Computed values

At the r²SCAN level, orthorhombic KGeON [Pca2₁, #29] shows a max. thickness-shear k² of 0.5 %, a highest transverse thin-film piezoelectric coefficient e_31,f of 0.18 C/m2 and a highest figure of merit for piezoelectric energy harvesting of 0.48 GPa.
At the r²SCAN level, orthorhombic ScNbCo₂Sb₂ [Pmn2₁, #31] shows a max. thickness-shear k² of 2.4 %, a highest transverse thin-film piezoelectric coefficient e_31,f of 0.73 C/m2 and a highest figure of merit for piezoelectric energy harvesting of 2.2 GPa.
At the r2SCAN+rVV10 and r2SCAN level, Ba2HoInSe5 [Cmc21] shows a max. thickness-shear k² of 0.6 %, a highest transverse thin-film piezoelectric coefficient e_31,f of 0.23 C/m2 and a highest figure of merit for piezoelectric energy harvesting of 0.49 GPa.
At the r²SCAN level, orthorhombic CdZn₄Se₄S [Imm2, #44] shows a max. thickness-shear k² of 0.2 %, a highest transverse thin-film piezoelectric coefficient e_31,f of 0.08 C/m2 and a highest figure of merit for piezoelectric energy harvesting of 0.1 GPa.
According to r²SCAN, cubic ZrIrBi [F-43m, #216] has a max. thickness-shear k² of 1.6 %, a highest transverse thin-film piezoelectric coefficient e_31,f of 0.57 C/m2 and a highest figure of merit for piezoelectric energy harvesting of 1.5 GPa.
At the r²SCAN level, orthorhombic Zr₃O₃N₂ [Cmc2₁, #36] shows a max. thickness-shear k² of 0.7 %, a highest transverse thin-film piezoelectric coefficient e_31,f of 0.23 C/m2 and a highest figure of merit for piezoelectric energy harvesting of 0.25 GPa.
At the r2SCAN and HSE06 level, Sr2YCu2AlO7 [Ima2] shows a max. thickness-shear k² of 1.1 %, a highest transverse thin-film piezoelectric coefficient e_31,f of 0.41 C/m2 and a highest figure of merit for piezoelectric energy harvesting of 1.2 GPa.
According to r²SCAN, tetragonal MgIn₂GeN₄ [I-42m, #121] has a max. thickness-shear k² of 4.0 %, a highest transverse thin-film piezoelectric coefficient e_31,f of 0.71 C/m2 and a highest figure of merit for piezoelectric energy harvesting of 5.1 GPa.
According to r2SCAN+rVV10 and r2SCAN, SrGa2Te4 [I422] has a max. thickness-shear k² of 0.1 %, a highest transverse thin-film piezoelectric coefficient e_31,f of 0.09 C/m2 and a highest figure of merit for piezoelectric energy harvesting of 0.08 GPa.
According to r²SCAN, BiGa3(BO3)4 [R32] has a max. thickness-shear k² of 2.4 %, a highest transverse thin-film piezoelectric coefficient e_31,f of 0.74 C/m2 and a highest figure of merit for piezoelectric energy harvesting of 5.0 GPa.
At the r2SCAN+rVV10 and r2SCAN level, Ag2GeSe2S [Cmc21] shows a max. thickness-shear k² of 2.7 %, a highest transverse thin-film piezoelectric coefficient e_31,f of 0.25 C/m2 and a highest figure of merit for piezoelectric energy harvesting of 0.58 GPa.
At the r2SCAN+U and HSE06 level, rhombohedral Ni₃TeO₆ [R3, #146] shows a max. thickness-shear k² of 1.2 %, a highest transverse thin-film piezoelectric coefficient e_31,f of 0.29 C/m2 and a highest figure of merit for piezoelectric energy harvesting of 1.1 GPa.